According to a mean-field microkinetic model on RPBE//rev-vdW-DF2 (worse than guessing on published processes), Ni grown on Ni(111) by thermal ALD with NiCp(NO) as the precursor and HCHO as the co-reactant (doses: 10 Pa for 2 s then 100 Pa for 10 s, with 5 s purges) (remark: this model missed its lab check; the model has no sink for the precursor's carbon, so any that stays limits growth; self-limited growth) has a net areal density of Ni atoms added per cycle at 400 °C of 3.0 atoms/nm².

At the level of a mean-field microkinetic model on rev-vdW-DF2 (worse than guessing on published processes), thermal ALD of NiSi on Ni/Si-terminated NiSi(010) (axes b < a < c) from NiCp(NO), then SiHCl3, then H2 (doses: 10 Pa for 2 s then 100 Pa for 10 s then 100 Pa for 10 s, with 5 s purges) (remark: this model missed its lab check; growth from the precursor alone may be false; the model has no sink for the precursor's carbon, so any that stays limits growth; some by-products' volatility is assumed; saturation is unsure, as dense layers rebuild the surface; no growth of NiSi, with solid SiO2 favoured; that may be false, as this functional puts deposition too far uphill) shows a net areal density of Ni atoms added per cycle at 300 °C of 0.039 atoms/nm² and a net areal density of Si atoms added per cycle at 300 °C of 0.019 atoms/nm².